With vdW-DF3-opt1, we obtain for BaMgSeS (Pmm2) a formation enthalpy of -1.81 eV atom⁻¹. Calculations on NaScS2 (R-3m) with evGW0@r²SCAN yield a theoretical lowest direct bandgap of 4.871 eV. Calculations on MgCd2Zn2O5 (R3m) (-2% biaxial strain in the (10-10) plane) with HSE yield a lowest zone-centre optic mode frequency (negative when imaginary) of 32.00 cm-1. With LDA, we obtain for Zr2BiSb (R3m) (-0.75% uniaxial strain along [0001]) a density of states within about 0.2 eV of the Fermi energy of 0.322 states/eV per atom and an average Fermi velocity of 2.986 10⁵ m/s. With r²SCAN+D3(BJ), we obtain for HfSe3 (P21/m) (+1.5% uniaxial strain along [010]) a V/N of 23.8 Å^3/atom. With HSE06+D3(BJ), we obtain for Ge2Bi2TeSe5 (Cm) (remark: doubtful: it includes the strain energy of another functional's geometry) an enthalpy of mixing ΔH_mix from the P-31m end members GeBiTe3 and GeBiSe3 of 3.386 meV atom⁻¹. With LDA, we obtain for Pd2B (I4/mcm) a formation enthalpy of -0.14 eV atom⁻¹. Calculations on Cs2P2SO5 (Imm2) with MACE-MPA-0+D3(BJ) (machine-learned potential) yield a V/N of 23.1 Å^3/atom.